Simulation summary

compound  case  functional  energy relative to the unstrained cell [meV/atom]  uniaxial stress, positive in tension [GPa]
rock salt CdS  uniaxially strained by +1% along [111]  DFT-r2SCAN  0.514  0.969